{"compound": "monoclinic Cu(NO3)2", "space_group": "P21/c, No. 14", "method": "r2SCAN+U+rVV10", "exfoliation energy [meV/Å²]": 12.3, "exfoliation energy without the dispersion term [meV/Å²]": 2.5}